Calculated properties

Cu on the Sc site at the Σ11 (113)[1-10] symmetric tilt grain boundary in L1_2 Al3Sc, substitutional at the most compressed Sc site, one solute per 1.11 nm² / DFT (r2SCAN) (remark: not checked against measurements) / segregation energy relative to a substitutional site in bulk Al3Sc (negative = favorable segregation) 0.02 eV